Computed values

thermal ALD of Mo2N on Mo/N-terminated β-Mo2N(001) from MoH2Cp2, then H2, then NH3 (doses: 10 Pa for 2 s then 100 Pa for 10 s then 100 Pa for 10 s, with 5 s purges) was studied in a mean-field microkinetic model on RPBE//rev-vdW-DF2 (worse than guessing on published processes) (remark: this model missed its lab check; the model lacks some of a nitride's states, so a lack of growth may be false; the precursor already loosens a ligand as it lands; the model has no sink for the precursor's carbon, so any that stays limits growth; saturation is unsure, as dense layers rebuild the surface; no growth of Mo2N, with solid C favoured; that may be false, as this functional puts deposition too far uphill), where its net Mo growth per cycle (200 °C) equals 0.00 atoms/nm², its net N growth per cycle (200 °C) equals 0.00 atoms/nm², its net Mo growth per cycle (300 °C) equals 0.00 atoms/nm² and its net N growth per cycle (300 °C) equals 0.017 atoms/nm². Within a mean-field microkinetic model on r2SCAN+rVV10//rev-vdW-DF2 (worse than guessing on published processes), thermal ALD of MoSi2 on Si-terminated hexagonal MoSi2(10-11) from Mo((CH3)3CN)2(N(CH3)2)2, then SiH3Cl (doses: 10 Pa for 2 s then 100 Pa for 10 s, with 5 s purges) (remark: this model missed its lab check; growth from the precursor alone may be false; the model has no sink for the precursor's carbon, so any that stays limits growth; some by-products' volatility is assumed; saturation is unsure, as dense layers rebuild the surface; no growth of MoSi2, with solid Si3N4 favoured; that may be false, as this functional puts deposition too far uphill; not yet steady; a gap in growth may be false, as a full layer can jam in the model) is found to have a net Mo growth per cycle (300 °C) of 0.027 atoms/nm² and a net Si growth per cycle (300 °C) of 0.054 atoms/nm².